Computed values

## MgTiRhAl (F-43m)
HSE06 + spin-orbit coupling results
undoped carriers of each sign (600 K): 1.4e+16 per cm³
undoped carriers of each sign (900 K): 9.6e+17 per cm³

## InGeTe3 (R-3)
HSE06 + spin-orbit coupling results
undoped carriers of each sign (600 K): 3.8e+15 per cm³
undoped carriers of each sign (900 K): 2.6e+17 per cm³

## TmCuPb (P63mc)
HSE06 results
undoped carriers of each sign (300 K): 5.3e+20 per cm³
undoped carriers of each sign (600 K): 5.4e+20 per cm³
undoped carriers of each sign (900 K): 5.8e+20 per cm³

## YScN2 (P4/mmm)
HSE06 + spin-orbit coupling results
undoped carriers of each sign (600 K): 4.4e+15 per cm³
undoped carriers of each sign (900 K): 2e+17 per cm³

## KCd4As3 (R-3m)
r²SCAN + spin-orbit coupling results
remark: The undoped crystal's own electrons and holes change the coefficient by 10 μV/K or more up to 10¹⁹ per cm³ at 300 K, up to 10²⁰ at 600 K and up to 10²⁰ at 900 K, and the second set's often at heavier doping and lower temperature too. Those values, of which some even have their sign reversed, hang on the gap, and on giving electrons and holes the same relaxation time. r2SCAN usually makes a gap too narrow
undoped carriers of each sign (300 K): 4.2e+18 per cm³
undoped carriers of each sign (600 K): 1.4e+19 per cm³
undoped carriers of each sign (900 K): 2.8e+19 per cm³

## skutterudite IrSb3
r²SCAN + spin-orbit coupling results
remark: The undoped crystal's own electrons and holes change the coefficient by 10 μV/K or more up to 10¹⁸ per cm³ at 600 K and up to 10¹⁸ at 900 K, and the second set's often at heavier doping and lower temperature too. Those values hang on the gap, and on giving electrons and holes the same relaxation time. HSE06 gives these bands a gap of 0.70 eV
undoped carriers of each sign (300 K): 1.1e+15 per cm³
undoped carriers of each sign (600 K): 1.6e+17 per cm³
undoped carriers of each sign (900 K): 1.6e+18 per cm³

## half-Heusler TaFeSb (F-43m)
r²SCAN + spin-orbit coupling results
remark: The undoped crystal's own electrons and holes change the coefficient by 10 μV/K or more up to 10¹⁸ per cm³ at 900 K, and the second set's often at heavier doping and lower temperature too. Those values hang on the gap, and on giving electrons and holes the same relaxation time. HSE06 gives these bands a gap of 1.57 eV
undoped carriers of each sign (600 K): 6.8e+15 per cm³
undoped carriers of each sign (900 K): 4.3e+17 per cm³

## HgCd2S3 (Cc)
r²SCAN + spin-orbit coupling results
remark: The undoped crystal's own electrons and holes change the coefficient by 10 μV/K or more up to 10¹⁸ per cm³ at 900 K, and the second set's often at heavier doping and lower temperature too. Those values hang on the gap, and on giving electrons and holes the same relaxation time. r2SCAN usually makes a gap too narrow. HSE06 gives these bands a gap of 1.51 eV
undoped carriers of each sign (600 K): 3e+15 per cm³
undoped carriers of each sign (900 K): 1.2e+17 per cm³